First-principles data

Q: What does r²SCAN give for Ag substituting for Al in A15 Nb3Al in Pm-3n (1 in 8)?
A: The density of states within about 0.4 eV of the Fermi energy is 1.155 states/eV per atom.

Task: estimate the rMS-RPBEl result for Pd_{In} in NaCl-type indium monotelluride (substitution level 1/27).
Answer: density of states within about 0.4 eV of the Fermi energy 0.447 states/eV per atom

Task: estimate the HSE result for ordered Ga1.5Al1.5N2As in P3m1, #156.
Answer: density of states within about 0.4 eV of the Fermi energy 0.072 states/eV per atom

Q: What does GGA-PBEsol give for AuCu in Pmma, #51?
A: The density of states within about 0.4 eV of the Fermi energy is 0.284 states/eV per atom.

Task: estimate the HSE result for Ta5BGe3 in P63/mcm.
Answer: density of states within about 0.4 eV of the Fermi energy 0.347 states/eV per atom

Q: What does GGA-PBEsol give for Hg_{Al} in Heusler AlCo2Ti in Fm-3m, #225 (substitution level 1/8)?
A: The density of states within about 0.4 eV of the Fermi energy is 0.593 states/eV per atom, the electron spin polarization in an energy window around EF is 35.48 %, the total magnetization of the cell is 6.725 μ_B and the highest spin moment of any atom is 0.533 μ_B.

Q: What does r²SCAN give for V_{In}[0] in AgIn3Pt2Y3 in P31m, #157 (27-atom host supercell)?
A: The density of states within about 0.4 eV of the Fermi energy is 0.506 states/eV per atom.

Task: estimate the r²SCAN result for ordered W0.5Mo0.5GeSi in Amm2, #38.
Answer: density of states within about 0.4 eV of the Fermi energy 0.147 states/eV per atom

Task: estimate the GGA-PBEsol result for Mg_{Mn} in MnNi6Sb in P-6m2, #187 (25% Mg-doped) (remark: not the ground state).
Answer: density of states within about 0.4 eV of the Fermi energy 1.114 states/eV per atom, electron spin polarization in an energy window around EF 5.42 %, total magnetization of the cell 13.78 μ_B and highest spin moment of any atom 3.347 μ_B

Task: estimate the HSE result for C_{i}[0] in C5Hf5NTi in P2/m, #10 (24-atom host supercell).
Answer: density of states within about 0.4 eV of the Fermi energy 0.136 states/eV per atom

Q: What does DFT-LDA give for Ag2AlCu9Ni3 in Cm, #8?
A: The density of states within about 0.4 eV of the Fermi energy is 0.524 states/eV per atom and the highest spin moment of any atom is 0.000 μ_B.

Task: estimate the GGA-PBEsol result for W_{Bi} (9-fold site) in Ba7Bi3O2 in I4/mmm, #139 (substitution level 1/6).
Answer: density of states within about 0.4 eV of the Fermi energy 0.445 states/eV per atom

Q: What does v2-sregTM give for BaS8Ti4 in R-3m, #166?
A: The density of states within about 0.4 eV of the Fermi energy is 0.545 states/eV per atom.

Task: estimate the EV93 result for InNScZn in Cmcm, #63.
Answer: density of states within about 0.4 eV of the Fermi energy 0.299 states/eV per atom

Task: estimate the HISS result for Ba_{i}[0] in AgBaGaMg in R3m, #160 (32-atom host supercell).
Answer: density of states within about 0.4 eV of the Fermi energy 0.472 states/eV per atom

Q: What does MS-B86bl give for Ni2Ge (dinickel germanide) in P63/mmc, #194?
A: The density of states within about 0.4 eV of the Fermi energy is 0.570 states/eV per atom.

Q: What does optB88-vdW give for YRu2Ga2B in P4/mmm?
A: The density of states within about 0.4 eV of the Fermi energy is 0.370 states/eV per atom.

Q: What does r²SCAN give for 1T-silicon ditelluride in P-3m1, #164 (remark: doubtful)?
A: The density of states within about 0.4 eV of the Fermi energy is 0.348 states/eV per atom.

Task: estimate the HISS result for Cr_{Ir}[0] in Al2CrIr in Fm-3m, #225 (32-atom host supercell).
Answer: density of states within about 0.4 eV of the Fermi energy 0.157 states/eV per atom, electron spin polarization in an energy window around EF 7.24 %, total magnetization of the cell 26.48 μ_B and highest spin moment of any atom 3.534 μ_B

Task: estimate the DFT-LDA result for Pb_{Ga} (site 2 of 3) in Ga4IrLa2Pt3 in C222, #21 (substitution level 1/12).
Answer: density of states within about 0.4 eV of the Fermi energy 0.555 states/eV per atom

Task: estimate the TASK result for ZrIrGa2 in Cmcm.
Answer: density of states within about 0.4 eV of the Fermi energy 0.367 states/eV per atom

Task: estimate the HISS result for V_{Rh}[0] (site 1 of 2) in MgRh6W in P4/mmm, #123 (32-atom host supercell).
Answer: density of states within about 0.4 eV of the Fermi energy 0.484 states/eV per atom

Q: What does HSE give for a neutral Sr vacancy in SrMg2Zn2In2 in R-3m (49-atom cell)?
A: The density of states within about 0.4 eV of the Fermi energy is 0.263 states/eV per atom.

Q: What does DFT-LDA give for V_{Rh}[0] in PtRh2 in I4/mmm, #139 (27-atom host supercell)?
A: The density of states within about 0.4 eV of the Fermi energy is 1.498 states/eV per atom.

Q: What does r2SCAN+rVV10 give for Ag_{Se}[0] in Ag3AsSe4 in P-43m, #215 (32-atom host supercell)?
A: The density of states within about 0.4 eV of the Fermi energy is 0.301 states/eV per atom.

Q: What does v2-sregTM give for Sb_{Al} in B2 AlIr (substitution level 1/16)?
A: The density of states within about 0.4 eV of the Fermi energy is 0.544 states/eV per atom.

Q: What does HSE give for W2N (ditungsten nitride) in P63/mmc, #194?
A: The density of states within about 0.4 eV of the Fermi energy is 0.404 states/eV per atom.

Task: estimate the HSE result for O_{N} (site 4 of 7) in Hf4N7TiZr2 in R3m, #160 (14.3% O-doped).
Answer: density of states within about 0.4 eV of the Fermi energy 0.292 states/eV per atom

Q: What does GAM give for S_{Te} in Hf3Te in P1, #1 (substitution level 1/8)?
A: The density of states within about 0.4 eV of the Fermi energy is 0.653 states/eV per atom.

Q: What does v2-sregTM give for InO4W in Cmmm, #65?
A: The density of states within about 0.4 eV of the Fermi energy is 0.240 states/eV per atom.

Task: estimate the HSE result for S2Sc6SeTe3 in C2/m, #12.
Answer: density of states within about 0.4 eV of the Fermi energy 0.347 states/eV per atom

Task: estimate the revTPSS result for CrHfN4Zr2 in I-4m2, #119.
Answer: density of states within about 0.4 eV of the Fermi energy 0.366 states/eV per atom, electron spin polarization in an energy window around EF 29.40 % and highest spin moment of any atom 2.916 μ_B